Calculated properties

Li7CN2 [#123] | r²SCAN | net magnetization 0.0 μB per atom
TiNb2Mo [F-43m] | r²SCAN | net magnetization 0.0 μB per atom